The neutral In vacancy (V_{In}) in In₂PAs in #115 (32-atom supercell) was studied in PBE+D3(BJ) (remark: doubtful), where its net spin moment of the cell equals 0.013 μB and its largest spin moment on one atom equals 0.001 μB.